| crystal | system | functional | remark | result |
|---|---|---|---|---|
| amorphous Si3N4 with 4.3 NH2 and 4.3 NH per nm² | reaction Ru(tmm)(CO)3 → Ru(tmm)(CO)2* + CO (Ru(tmm)(CO)3 = tricarbonyl(trimethylenemethane)ruthenium) at a full inhibitor layer of octylphosphonic acid (bound by OctPO3H2 + NH2* → PC8H18O3* + NH3; 4.3 per nm²), less one molecule per cell,, 1.16 nm² cell, gas at 10 Pa | transition-state theory on optB88-vdW//r2SCAN+rVV10 | not checked against measurements; a lower path may exist; a structure isn't fully relaxed; energies may be too low, as the slab itself rearranged; from a constrained structure, not a true saddle; its edge-sharing tetrahedra may be unusually reactive; one patch of a glass that a learned potential made; the final products' energy is unknown; the reference layer relaxed to a lower form; the slab has a lower form; with estimated vibrations | log10 of the net turnover frequency in s⁻¹ at 150 °C, neglecting competing reactions -72.9; log10 of the net turnover frequency in s⁻¹ at 250 °C, neglecting competing reactions -59.0; log10 of the net turnover frequency in s⁻¹ at 350 °C, neglecting competing reactions -49.5 |
| bare Cu(111) | reaction Cu-[C4H11Si]* + HfCl4 → Cu-HfCl3* + [C4H11Si]Cl at a full inhibitor layer of butylsilane (bound by SiH3(nBu) → SiC4H11* + ½ H2; 6.1 per nm²), 1.48 nm² cell, gas at 10 Pa | transition-state theory on r2SCAN+rVV10 | not checked against measurements; a surface atom is drawn up, over an unknown barrier; from a constrained structure, not a true saddle; the final products' energy is unknown; with estimated vibrations | log10 of the net turnover frequency in s⁻¹ at 150 °C, neglecting competing reactions -76.8; log10 of the net turnover frequency in s⁻¹ at 250 °C, neglecting competing reactions -62.1; log10 of the net turnover frequency in s⁻¹ at 350 °C, neglecting competing reactions -52.1 |
| bare tungsten(110) | reaction Ta(NtBu)(NMe2)3 → C10H26N4Ta* + H* (by C-H scission; Ta(NtBu)(NMe2)3 = (tert-butylimido)tris(dimethylamido)tantalum) at a full inhibitor layer of butanethiol (bound by BuSH → C4H9S* + ½ H2; 6.1 per nm²), 1.48 nm² supercell, gas pressure 10 Pa | transition-state theory on optB88-vdW//r2SCAN+rVV10 | not checked against measurements; from a constrained structure, not a true saddle; the final products' energy is unknown; with estimated vibrations | log10 of the net turnover frequency in s⁻¹ at 150 °C, neglecting competing reactions -72.5; log10 of the net turnover frequency in s⁻¹ at 250 °C, neglecting competing reactions -60.0; log10 of the net turnover frequency in s⁻¹ at 350 °C, neglecting competing reactions -51.4 |
| amine-functionalized monoclinic HfO₂(001) bearing 3.8 bridging NH₂ and 3.8 bridging OH groups per square nanometer | reaction N-H* + Ru(tmm)(CO)3 → N-Ru(CO)3(tmm·H)* (Ru(tmm)(CO)3 = tricarbonyl(trimethylenemethane)ruthenium), 1.06 nm² supercell, gas pressure 10 Pa | transition-state theory on rev-vdW-DF2//r2SCAN+rVV10 | this method missed its lab check on sticking probabilities; a lower, reacted state exists; the product can fall back, so it assumes a further step that takes 1 s; the slab has a lower form; with estimated vibrations | log10 of the net turnover frequency in s⁻¹ at 150 °C, neglecting competing reactions -17.2; log10 of the net turnover frequency in s⁻¹ at 250 °C, neglecting competing reactions -16.4; log10 of the net turnover frequency in s⁻¹ at 350 °C, neglecting competing reactions -15.8; log10 of the net turnover frequency in s⁻¹ at 450 °C, neglecting competing reactions -15.4 |